DFT results

| Formula | Symmetry | Theory | Remark | Result |
|---|---|---|---|---|
| ordered Bi2Se2.5S0.5 | C2/m | HSE06+SOC | - | undoped Seebeck coefficient (third, 300 K) -16 μV/K |
| AgCuZrTe3 | C2/m | r²SCAN+SOC | The undoped crystal's own electrons and holes change the coefficient by 10 μV/K or more up to 10¹⁸ per cm³ at 300 K, up to 10¹⁹ at 600 K and up to 10²⁰ at 900 K, and the second set's often at heavier doping and lower temperature too. Those values hang on the gap, and on giving electrons and holes the same relaxation time. r2SCAN usually makes a gap too narrow. HSE06 gives these bands a gap of 0.54 eV | undoped Seebeck coefficient (best conducting, 300 K) 46 μV/K; undoped Seebeck coefficient (best conducting, 600 K) -16 μV/K |
| KCuZrS3 | Cmcm | r²SCAN+SOC | The undoped crystal's own electrons and holes change the coefficient by 10 μV/K or more up to 10¹⁹ per cm³ at 900 K, and the second set's often at heavier doping and lower temperature too. Those values hang on the gap, and on giving electrons and holes the same relaxation time. r2SCAN usually makes a gap too narrow. HSE06 gives these bands a gap of 1.49 eV | undoped Seebeck coefficient (b, 900 K) -64 μV/K |
| Li8Pb3 | R-3m | HSE06+SOC | - | undoped Seebeck coefficient (a, 300 K) 2 μV/K; undoped Seebeck coefficient (a, 600 K) 5 μV/K |
| ScNbCo2Bi2 | Pmn21 | HSE06+SOC | - | undoped Seebeck coefficient (900 K) -8 μV/K |
| CaBe2As2 | P-3m1 | HSE06+SOC | - | undoped Seebeck coefficient (a, 600 K) -108 μV/K |
| LaInTe2 | Amm2 | HSE06+SOC | - | undoped Seebeck coefficient (c, 300 K) 25 μV/K |
| Ca2Mg2CuP3 | P63/mmc | r²SCAN+SOC | The undoped crystal's own electrons and holes change the coefficient by 10 μV/K or more up to 10¹⁹ per cm³ at 900 K, and the second set's often at heavier doping and lower temperature too. Those values hang on the gap, and on giving electrons and holes the same relaxation time. r2SCAN usually makes a gap too narrow. HSE06 gives these bands a gap of 1.15 eV | undoped Seebeck coefficient (900 K) 5 μV/K |
| Bi2TeSe2 | R3m | r²SCAN+SOC | The undoped crystal's own electrons and holes change the coefficient by 10 μV/K or more up to 10¹⁸ per cm³ at 300 K, up to 10¹⁹ at 600 K and up to 10²⁰ at 900 K, and the second set's often at heavier doping and lower temperature too. Those values, of which some even have their sign reversed, hang on the gap, and on giving electrons and holes the same relaxation time. r2SCAN usually makes a gap too narrow. HSE06 gives these bands a gap of 0.05 eV | undoped Seebeck coefficient (a, 600 K) -24 μV/K |
| BaLaAgSeS2 | Cmcm | r²SCAN+SOC | - | undoped Seebeck coefficient (900 K) -418 μV/K |
| Al2GeTe | I-42d | r²SCAN+SOC | - | undoped Seebeck coefficient (c, 600 K) -36 μV/K |
| ordered W0.5Mo0.5Se2 | P-3m1 | r²SCAN+SOC | The undoped crystal's own electrons and holes change the coefficient by 10 μV/K or more up to 10¹⁸ per cm³ at 900 K, and the second set's often at heavier doping and lower temperature too. Those values hang on the gap, and on giving electrons and holes the same relaxation time. r2SCAN usually makes a gap too narrow. HSE06 gives these bands a gap of 1.31 eV | undoped Seebeck coefficient (900 K) -3 μV/K |